Computed values

## hydroxylated bixbyite In2O3(111), with 3.4 bridging OH per nm², reaction OH* + tBuOH → OtBu* + H2O (surface group's replacement), 1.78 nm² cell
r²SCAN+rVV10 results
TS distance between the H and O atoms that become bonded: 1.18 angstrom
TS distance between the In and O atoms that become bonded: 2.19 angstrom
d(O–H) at the TS (bond cleaved): 1.22 angstrom
R(In-O) in the transition-state geometry, shorter of the two bonds broken: 2.17 angstrom
R(In-O) in the transition-state geometry, longer of the two bonds broken: 3.65 angstrom
lower-bound estimate of the transition structure's imaginary frequency: 56 1/cm

## α-cristobalite SiO2(101) with 4.9 single silanols per nm², reaction O-H* + B(OMe)3 → O-B(OMe)2* + MeOH (first ligand exchange), 1.63 nm² cell
r²SCAN+rVV10 results
saddle-point distance R(H···O) of the bond formed in the reaction: 1.15 angstrom
saddle-point distance R(B···O) of the bond formed in the reaction: 1.60 angstrom
TS bond length of the scissile O-H bond: 1.26 angstrom
TS bond length of the scissile B-O bond: 1.53 angstrom
lower bound on the imaginary barrier frequency ω‡: 897 1/cm

## bare amorphous InGaZnO4, reaction N2H4 → NHNH2* + H* (dissociative adsorption), 1.16 nm² cell
r²SCAN+rVV10 results
remark: one patch of a glass that a learned potential made
saddle-point distance R(H···O) of the bond formed in the reaction: 1.17 angstrom
saddle-point distance R(N···In) of the bond formed in the reaction: 2.38 angstrom
TS bond length of the scissile H-N bond: 1.36 angstrom
lower bound on the imaginary barrier frequency ω‡: 907 1/cm